DFT results

Q: What does r²SCAN+rVV10 give for ScNaPBr7 (No. 2)?
A: The formation energy is -1.26 eV per atom.

Task: estimate the r²SCAN result for Mg2P2O7·2H2O (No. 44).
Answer: formation energy -2.15 eV per atom

Q: What does r²SCAN give for SrCaCu4O4 (I-4m2) (no spin)?
A: The formation energy is -1.52 eV per atom.

Q: What does r²SCAN give for Al2BeGd2Li (No. 12)?
A: The formation energy is -0.21 eV per atom.

Q: What does r²SCAN+rVV10 give for Mn3Rb2S4 (No. 72)?
A: The formation energy is -1.31 eV per atom.

Task: estimate the r²SCAN result for Ta2Hf2O9 (No. 2).
Answer: formation energy -3.40 eV per atom

Q: What does r²SCAN+U give for BaCaMn2O6 (P-62c)?
A: The formation energy is -2.49 eV per atom.

Q: What does r²SCAN+rVV10 give for AlLi2NaF6 (No. 2)?
A: The formation energy is -3.49 eV per atom.